Simulation summary

At the HSE06+D3(BJ)//r2SCAN+rVV10 level, Ta 2-atom cluster on dimerized Si(100)-(2×1) carrying a single H on every dimer atom (putative ground state, reactive adsorption included) (remark: the same calculation in r2SCAN+rVV10 missed its lab check; it reacts with the surface, and a lower structure may well be missing) shows an energy released per atom when isolated adatoms aggregate into the cluster (positive if exothermic) of 0.86 eV and an Eb/n relative to isolated gas-phase atoms (positive = bound) of 5.74 eV. According to a collision-limit estimate on CCSD(T)//PBE0-D3(BJ), the gas-phase reaction InCl2(OMe) → InCl(OMe) + Cl (remark: not checked against measurements) has an upper bound on log10(k∞/s⁻¹) at 200 °C of -22.9, an upper bound on log10(k∞/s⁻¹) at 300 °C of -15.9 and an upper bound on log10(k∞/s⁻¹) at 400 °C of -11.1. At the r2SCAN+rVV10 level, a Si dangling bond (backed by three Si, a centre of the Pb family) near the interface of SiO2 on Si(110) (0.9 Å into the Si from interface 1, total charge 0, reaction: Si• + NH3 → Si-NH2 + H) (remark: one path at one site in one model; the released atom ends up bonded, not free; an end point may not be fully relaxed; more than one step, with one saddle converged; the path dips below its start; not checked against measurements) shows a forward activation energy of 0.83 eV. According to r2SCAN+rVV10, layered hexagonal (held flat) AlN with Sc on 25% of the cation sites, with the dopants confined to every second basal plane (stress-free, Al36Sc12N48 cell) has an effective coordination of Al atoms of 4.6, an average bond length of Al of 1.983 Å, an effective coordination of Sc atoms of 4.8, an average bond length of Sc of 2.070 Å, an effective coordination of N atoms of 4.6 and an average bond length of N of 2.002 Å. At the B2GP-PLYP-D3(BJ)//ωB97X-D3(BJ) level, the gas-phase dissociative ionization e⁻ + BMe(NEt2) → BMe⁺ + NEt2 + 2 e⁻ (remark: not checked against measurements) shows a reaction threshold energy from thermochemistry at 0 K of 12.80 eV. According to rev-vdW-DF2, Co(CH2CHCH2)(CO)2 on Si-terminated CoSi2(111) (remark: some starts fell apart, so it may be short-lived) has a longest intra-adsorbate C-C bond length of 1.49 Å and a longest carbon-oxygen bond length in the adsorbate of 1.27 Å. According to RPBE//r2SCAN+rVV10, the reaction Hthd → thd* + H* (by O-H scission; Hthd = 2,2,6,6-tetramethyl-3,5-heptanedione (enol)) on bare Ru(0001) (1.57 nm² cell) (remark: not checked against measurements) has a ΔE_rxn (separated reactants → adsorbed products, surface annealed) of 0.68 eV. According to scalar-relativistic r2SCAN, an isolated pair of neutral Se and Cd atoms (lowest electronic state found, relative to the separate atoms) (remark: not checked against measurements) has a pair potential V(r) at r = 0.3 Å of 9892.8 eV, a pair potential V(r) at r = 0.35 Å of 6665.9 eV, a pair potential V(r) at r = 0.4 Å of 4717.3 eV, a pair potential V(r) at r = 0.45 Å of 3340.6 eV, a pair potential V(r) at r = 0.5 Å of 2385.3 eV and a pair potential V(r) at r = 0.6 Å of 1319.8 eV. According to scalar-relativistic r2SCAN, a pair of neutral Re and Pt atoms in vacuum (lowest-lying state found, measured from the free-atom dissociation limit) (remark: not checked against measurements) has a pair potential V(r) at r = 1 Å of 303.7 eV. According to r2SCAN+rVV10, the reaction Si-C + HCl → Si-Cl + H-C of one molecule with one Si-C bond in organosilicate glass (SiCOH) with 25% of the bridging O atoms replaced by CH2 (Si32C16O48H32 supercell) (product state for one representative 1.85 Å Si–C bond, attacked Si initially coordinated by 2 O and 2 C, leaving C by 2 H and 2 Si at 110°, 110° and 111° to that bond) (remark: the glass is a bond-switching model) has a partial charge of the attacked silicon from Bader analysis of 3.06 e, a q_Bader(leaving C) of -0.80 e, a partial charge (Bader) on the molecule's Cl of -0.76 e and a partial charge (Bader) on the transferred H of 0.08 e. At the CCSD(T)//ωB97X-D3(BJ) level, the gas-phase dissociative electron attachment e⁻ + NEtMe → NEt + CH3⁻ (parent molecule: ethylmethylaminyl radical) (remark: not checked against measurements) shows a reaction threshold energy from thermochemistry at 0 K of 3.04 eV. At the RPBE//r2SCAN+rVV10 level, the reaction O-SiH2(NHtBu)* + H → O-SiH(NHtBu)* + H2 (hydrogen abstraction by a radical; following O-H* + SiH2(NHtBu)2 → O-SiH2(NHtBu)* + tBuNH2; the grafted Si is bonded to one O of the surface) on α-cristobalite SiO2(101) with 4.9 single silanols per nm² (1.63 nm² cell) (remark: not checked against measurements; no saddle was found) shows an overall energy barrier including desorption (largest rise from any state to a subsequent one) of 0.00 eV. According to harmonic transition-state theory on rev-vdW-DF2, the reaction MeCpH* → (MeCp)* + H* on Ir(211) (MeCpH: 1-methylcyclopentadiene) (remark: this method missed its lab check on barriers) has a log10 of the forward rate coefficient in s⁻¹ at 200 °C of 6.7, a log10 of the forward rate coefficient in s⁻¹ at 300 °C of 7.8, a log10 of the forward rate coefficient in s⁻¹ at 400 °C of 8.6, a log10 of the reverse rate constant in s⁻¹ at 300 °C, per site at unit coverages of 3.9 and a base-10 logarithm of the reactive sticking coefficient at 300 °C of 0.0. According to B2GP-PLYP-D3(BJ)//ωB97X-D3(BJ), the gas-phase dissociation CH2OMe → HCHO + CH3 (parent molecule: methoxymethyl radical) (remark: not checked against measurements) has a bond strength (BDE, 0 K) of 0.31 eV. At the RPBE level, a single Au adatom on bare TiN(111), ending in Ti (remark: the same calculation in r2SCAN+rVV10 missed its lab check on barriers; the program warned about an electronic state; the slab's magnetism may be an artefact) shows an Ed (hopping, easiest direction) of 0.110 eV. At the scalar-relativistic PBE0 level, an isolated pair of neutral Li and Mn atoms (lowest electronic state found, relative to the separate atoms) (remark: not checked against measurements) shows a pair potential V(r) at r = 0.3 Å of 703.8 eV, a pair potential V(r) at r = 0.35 Å of 477.7 eV, a pair potential V(r) at r = 0.4 Å of 336.1 eV, a pair potential V(r) at r = 0.45 Å of 244.4 eV, a pair potential V(r) at r = 0.5 Å of 182.8 eV and a pair potential V(r) at r = 0.6 Å of 108.1 eV. At the CCSD(T)//ωB97X-D3(BJ) level, the gas-phase ion-pair formation e⁻ + EtCOOH → C2H5⁺ + HOCO⁻ + e⁻ (parent molecule: propionic acid) (remark: not checked against measurements) shows a reaction threshold energy from thermochemistry at 0 K of 10.60 eV. According to PBEsol on HSE06 geometries, an O vacancy (charge +1; spin moment 1 μB; 0.9 Å into the amorphous HfO2 from the interface; nearest its centre are Si at 1.7 Å, Hf at 2.0 Å and O at 2.4 Å) in a stack of HfO2 on Si(001) (remark: atoms' shifts narrowly missed their lab check; one small model of the interface) has an initial-state shift in the 2p binding energy of one silicon atom caused by the defect centered 3.0 Å away of 0.43 eV, an initial-state shift in the 1s binding energy of one oxygen atom caused by the defect centered 3.4 Å away of 0.20 eV, an initial-state shift in the 1s binding energy of one oxygen atom caused by the defect centered 3.5 Å away of 0.29 eV, an initial-state shift in the 4f binding energy of one hafnium atom caused by the defect centered 3.5 Å away of 0.01 eV, an initial-state shift in the 1s binding energy of one oxygen atom caused by the defect centered 3.6 Å away of 0.23 eV and a defect-induced initial-state O 1s binding-energy shift for one atom 3.7 Å from the defect center (lower-valued of 2 site types at that distance) of 0.09 eV. According to HSE06 on r2SCAN+rVV10 geometries, an isolated slab with 6 metal-atom layers built from bulk antipolar Pbca ZrO2 in the (100) orientation (planes indexed using lattice constants 10.1, 5.3, 5.1 Å, after adsorption of 2 H2O on each face of the 27 Å² cell) (remark: not checked against measurements) has a relative energy ΔE taking the bulk m-phase (P21/c) and isolated H2O at 0 K as zero of 44.4 meV per cation and a relative energy of the parent bulk polymorph, referenced to bulk monoclinic P21/c of 55.1 meV per cation. At the r2SCAN+rVV10 level, one Rh atom on free-standing monolayer h-BN with a 21.8° tilt boundary of pentagons and heptagons, with B-B bonds (where it lands from above) (remark: this method missed its lab check) shows an atom height above the monolayer mid-plane of 2.04 Å. According to optB88-vdW//r2SCAN+rVV10, the reaction [C11H19O2]* + MoCl5 → Cl* + [C11H19O2]MoCl4 at a full inhibitor layer of 2,2,6,6-tetramethyl-3,5-heptanedione (enol) (bound by Hthd + NH2* → C11H19O2* + NH3; 1.7 per nm²), less one molecule per cell, on amorphous Si3N4 with 4.3 NH2 and 4.3 NH per nm² (1.16 nm² cell) (remark: not checked against measurements; its edge-sharing tetrahedra may be unusually reactive; one patch of a glass that a learned potential made; the reference layer relaxed to a lower form; the slab has a lower form) has a reaction energy including product desorption, relative to the separated reactants of -0.60 eV. At the PW6B95-D3(BJ)//ωB97X-D3(BJ) level, an intermediate in the insertion Al(CH3)2Cl(g) + SiH2(g) → Al(SiH2Cl)(CH3)2(g) (2S+1 = 1, both reactant-side and product-side bonds present) (remark: not checked against measurements) shows a ΔH(298 K) relative to separated reactants of -153.7 kJ/mol. According to PBE0-D3(BJ), the gas-phase reaction InMe3(SMe2) → InMe3 + Me2S has an In-S bond distance to the departing ligand in the reactant complex of 2.789 Å, a cumulative Wiberg-Mayer bond order of the leaving ligand to the remaining fragment of 0.38, a relaxed force constant of the breaking bond of 37 N/m, a sum of Bader atomic charges over the leaving ligand in the reactant of 0.10 e and a vertical bond dissociation energy, electronic energy only of 68 kJ/mol. At the r2SCAN+rVV10 level, rutile TiO2 with 2 Sc for Ti and 1 O vacancy in 8 formula units (lowest arrangement found, (001) film at 0% biaxial strain, space group Imm2, the ideal rutile cell's axes a ≤ b) (remark: not checked against measurements; undoped rutile TiO2 comes out much too soft; includes local shifts around the defects) shows a mean polar off-centring of titanium along the a axis of 0.054 Å, an average polar shift of Ti in the b direction of 0.054 Å, a mean Ti polar displacement ⟨uc⟩ of 0.000 Å and an ionic contribution to the polarization based on formal charges of 7.6 μC/cm². At the r2SCAN ΔSCF level, a Ga atom (neighbours O at 1.83, 1.83 and 1.85 Å; H at 1.64 Å; nearest metal In at 3.09 Å; 1.64 Å from the defect) at an O vacancy holding one H (charge +1; as H on metal; the missing O was bonded to 1 In, 1 Ga and 1 Zn; nearest metals Ga at 1.7 Å, Zn at 1.9 Å, In at 2.9 Å, Zn at 3.5 Å and Ga at 3.5 Å) in In-Ga-Zn oxide (amorphous, 1:2:1 metal atomic ratio) (remark: not checked against measurements; a learned potential made the glass; includes a lasting rearrangement of the glass; without the cell's charged background, about 0.2 eV higher per unit of positive charge) shows a ΔBE(Ga 2p) relative to the Ga mean in the defect-free film of -0.03 eV. According to DFT (r2SCAN), a Zn atom (bonded to 4 O at 2.00 to 2.01 Å) in amorphous InGaZnO4 (cooled at 270 K/ps) (defect-free, quenched sample 3) (remark: such values missed their lab check; a learned potential made the glass) has a ⁶⁷Zn NQCC (C_Q) of 16.1 MHz and an electric field gradient asymmetry parameter of 0.37. At the PBEsol (partly with r2SCAN force constants) + T-matrix and Boltzmann transport level, Al-site Si in corundum (Al2O3) (+1 charge state, 1 × 10²⁰ defects per cm³, excluding phonon scattering by free carriers) (remark: the same calculation in r2SCAN missed its lab check on dopants that give free carriers; the defect's scattering is probably a little low) shows a mean phonon-defect scattering rate τ⁻¹ at a frequency of 2 THz of 0.018 ns⁻¹, a mean phonon-defect scattering rate τ⁻¹ at a frequency of 3 THz of 0.13 ns⁻¹, a mean phonon-defect scattering rate τ⁻¹ at a frequency of 4 THz of 0.59 ns⁻¹, a mean phonon-defect scattering rate τ⁻¹ at a frequency of 6 THz of 9.3 ns⁻¹, a mean phonon-defect scattering rate τ⁻¹ at a frequency of 8 THz of 32 ns⁻¹ and a mean phonon-defect scattering rate τ⁻¹ at a frequency of 12 THz of 56 ns⁻¹. According to RPBE on r2SCAN geometries, Ge_Mo at the unstable stacking fault along the 1/2[1-11] slip path on (110) in cubic Mo (space group Im-3m) (remark: not checked against measurements) has a ΔE_seg (site adjacent to the fault plane, nearest position, negative = segregation favored) of -0.669 eV. At the hybrid DFT (HSE06) level, Ti on B's site in zinc-blende BP (space group F-43m) (remark: a further charge may be stable; this method missed its lab check) shows a highest thermodynamically stable charge state of 1 e and a q_min (lowest stable charge state) of 0.00 e. According to optB86b-vdW, a 3-layer stack of H-MoTe2 in AbA CaC AcA stacking (sites lettered from the bottom, anions in capitals) (remark: not checked against measurements) has an interlayer gap d between layers 1 and 2 from the bottom, measured between facing atomic planes of 3.450 Å and an interlayer gap d between layers 2 and 3 from the bottom, measured between facing atomic planes of 3.406 Å. According to PBEsol + non-self-consistent spin-orbit coupling on rescaled r2SCAN geometries, a freestanding 0.67 nm (110) film of cubic W (space group Im-3m) (slab of 3 atomic layers, ordered H adlayer (7 atoms/nm²) on the top surface, 300 K, transport along [1-1-1]) (remark: not checked against measurements) has a width-normalized ballistic conductance at ΔEF = -0.2 eV of 10.2 G₀/nm, a width-normalized ballistic conductance at ΔEF = -0.1 eV of 10.3 G₀/nm, a width-normalized ballistic conductance at ΔEF = +0.1 eV of 9.38 G₀/nm and a width-normalized ballistic conductance at ΔEF = +0.2 eV of 9.71 G₀/nm. At the HSE06 ΔSCF on r2SCAN+rVV10 geometries level, a C atom (bonded to H and 2 O, and to O of the surface) of intact adsorbed HCOOH on clean m-HfO2(-111) (at a coverage of 0.76/nm²) (remark: not checked against measurements; at best metastable, as a reacted form is lower) shows a C 1s XPS chemical shift with respect to C bound to H and 2 O in gas-phase HCOOH of -1.38 eV.